CSe2 (P-3m1) by MS0 => average DOS within approximately ±0.2 eV of the Fermi level 0.591 states/eV per atom, average Fermi velocity 6.245 10⁵ m/s
zeta′-Au5Sn, biaxial ε_∥ = -4.5%, (11-20) plane by r2SCAN (remark: doubtful) => crystal density 16.43 g/cc, longest Sn–X distance (X = first-shell neighbor) 3.351 Å; vs measured: unstrained Au5Sn (ζ', hcp, R32): density 17.08 g/cm³
Zr6FeSb2 (P-62m) by PBEsol => average DOS within approximately ±0.2 eV of the Fermi level 1.021 states/eV per atom, G_VRH 65.82 GPa, Hill Young's modulus E_H 168.1 GPa, elastic constant C11 212.1 GPa, elastic constant C12 94.89 GPa, elastic constant C13 80.93 GPa
Fe3Si2 (R-3m), biaxial ε_∥ = -2.25%, (0001) plane by HSE06 => net magnetization 1.4 μ_B/atom
YNbSe4 (C2/c) by MACE-MPA-0 (machine-learned potential) => V/N 25 Å³/atom
Ti3Sn (Pm-3m), -1.2% biaxial strain in the (110) plane by LDA => V/N 17 Å³/atom
Ge2ZnS2Te (P-3m1) by TASK => average DOS within approximately ±0.2 eV of the Fermi level 0.018 states/eV per atom
SnGe2C3Si2 (P1), biaxial ε_∥ = +1.2%, (001) plane by N12 => strain energy 2.969 meV per atom, average in-plane normal stress (+ tensile, − compressive) 2.926 GPa
Ba4PbO5 (I4) by DD-RSH-CAM => theoretical energy gap 4.1 eV
Cu4SnGeTe6 (Cm), +0.5% uniaxial strain along [010] by BEEF-vdW => average DOS within approximately ±0.4 eV of the Fermi level 0.230 states/eV per atom
CuAlTe2 (copper aluminum ditelluride) (Pmn2_1) by evGW0@PBEsol => theoretical energy gap 0.7 eV; vs measured: CuAlTe2 (I-42d): band gap 2.06 eV (approximate)
Ag2ReF6 (P-3m1) by r2SCAN => wavenumber of the lowest-lying optical phonon at the Brillouin zone centre (negative if imaginary) -97.62 cm⁻¹
CdHgZn4Te6 (P3m1) by MACE-MPA-0+D3(BJ) (machine-learned potential) => E_form -0.3 eV per atom
CaRh3Ge2 (P6/mmm), -1% [0001] uniaxial strain by HISS (remark: doubtful: differences from other cells or methods may come from unequal k-meshes, smearings or other settings) => average DOS within approximately ±0.2 eV of the Fermi level 0.266 states/eV per atom
FeNi3S4 (P-43m) by r2SCAN (remark: doubtful) => elastic constant C44 19.76 GPa, maximum local spin moment 2.297 μ_B, ν_VRH 0.294, longitudinal sound speed in the polycrystalline material 4.554 km s⁻¹, transverse sound velocity v_t of the polycrystalline aggregate 2.459 km s⁻¹, Debye temperature (elastic) 317.5 K
In3Al2Sb4As (Imm2) by PBEsol => theoretical energy gap 0.2 eV
Ca2GaSe4 (P21/c) by r2SCAN => wavenumber of the lowest-lying optical phonon at the Brillouin zone centre (negative if imaginary) 29.01 cm⁻¹
W4Ni (I4/m) by PBEsol (remark: doubtful: the average over energy may be far from the value at the Fermi level itself, and can even change the other way) => average DOS within approximately ±0.2 eV of the Fermi level 0.944 states/eV per atom
ScTi4Ga5 (P4/mmm) by PBEsol (remark: doubtful) => average DOS within approximately ±0.2 eV of the Fermi level 0.736 states/eV per atom
CdSiN2 (R-3m) by RPA@r2SCAN => E_form 0.4 eV per atom
Y5HfZn6 (Immm) by HSE06 (remark: doubtful: it includes the strain energy of another functional's geometry) => E_form -0.3 eV per atom
Ti2Co3Al (R-3m) by r2SCAN => wavenumber of the lowest-lying optical phonon at the Brillouin zone centre (negative if imaginary) 63.57 cm⁻¹
SiO2 (silica) (P2_1) by HSE06 => theoretical energy gap 7.4 eV; vs measured: SiO2 (amorphous, fused silica): band gap 9.0 eV (298 K)
Mg2Ni10As3P (C2), biaxial ε_∥ = +1.5%, (010) plane by CHGNet 0.3.0 (machine-learned potential) => strain energy 1.986 meV per atom, average in-plane normal stress (+ tensile, − compressive) 1.635 GPa